DFT results

Formula & System & Theory & Remark & Result \\
\hline
Ru(CO)$_{3}$* → Ru(CO)$_{2}$* + CO* on Ru(10$\bar{1}$5) & - & optB88-vdW//rev-vdW-DF2 & the same calculation in rev-vdW-DF2 missed its lab check & activation energy from the adsorbed reactant 0.03 eV \\
OC(O)CFO(a) → OC(O)CO(a) + F(a) on the Cu(111) facet & - & RPBE//rev-vdW-DF2 & - & activation energy from the adsorbed reactant 1.55 eV \\
reaction Rh(acac)(cod)* → Rh(cyclo[CH2CH2CHCHCH2CHCHCH])(acac)* + H* on Rh(211) & acac: acetylacetonate, cod: 1,5-cyclooctadiene & optB88-vdW//rev-vdW-DF2 & the same calculation in rev-vdW-DF2 missed its lab check & activation energy from the adsorbed reactant 0.78 eV; transition-state energy relative to the gas-phase reactant -2.24 eV \\
the reaction CH3CH(CH3)NC(CH3)(O)NCH(CH3)CH3* → iPr-amd* + O* on Co(0001) & iPr-amd: N,N'-diisopropylacetamidinate & rev-vdW-DF2 & this method missed its lab check & activation energy from the adsorbed reactant 0.17 eV \\
CHC(C)O* → CCO* + CH* on Ir(211) & - & RPBE//rev-vdW-DF2 & - & activation energy from the adsorbed reactant 0.91 eV \\
reaction Mo(NH3)(Cp)* → Mo(NH2)(Cp)* + H* on Mo/N-terminated β-Mo2N(001) & - & optB88-vdW//rev-vdW-DF2 & the same calculation in rev-vdW-DF2 missed its lab check & activation energy from the adsorbed reactant 0.25 eV \\
CH$_{3}$C(CH$_{2}$)OH(a) → CH$_{2}$C(CH$_{2}$)OH(a) + H(a) on the Ni(111) facet & - & rev-vdW-DF2 & this method missed its lab check & activation energy from the adsorbed reactant 0.67 eV; transition-state energy relative to the gas-phase reactant -0.45 eV \\
loss of one H atom from adsorbed CHOH to the surface, forming COH* and H*, on Si-terminated Mo$_{5}$Si$_{3}$(110) & - & rev-vdW-DF2 & this method missed its lab check & activation energy from the adsorbed reactant 0.42 eV \\
CH$_{2}$OH* → HCHO* + H* on Al/Rh-terminated RhAl(110) & - & RPBE//rev-vdW-DF2 & - & activation energy from the adsorbed reactant 0.55 eV \\
the reaction SiHCl* → SiH* + Cl* on Si-terminated tetragonal MoSi2(112) & - & optB88-vdW//rev-vdW-DF2 & the same calculation in rev-vdW-DF2 missed its lab check & activation energy from the adsorbed reactant 0.28 eV \\
loss of one O atom from adsorbed CH$_{3}$N(CH$_{3}$)CH$_{2}$CH(CH$_{2}$)O to the surface, forming CH$_{3}$N(CH$_{3}$)CH$_{2}$CHCH$_{2}$* and O*, on Al-terminated CuAl$_{2}$(001) (θ phase) & - & rev-vdW-DF2 & this method missed its lab check; the surface itself rearranges & activation energy from the adsorbed reactant 0.33 eV \\
the reaction MoCl5* → MoCl4* + Cl* on Mo(110) precovered with 10.7 O per nm² & 1.12 nm² cell & RPBE//rev-vdW-DF2 & the layer rearranges into a higher form than its reference, and a lower one may exist; it may split as it lands; the layer has a lower arrangement that the search missed; further bonds break past the saddle & activation energy from the adsorbed reactant 0.65 eV \\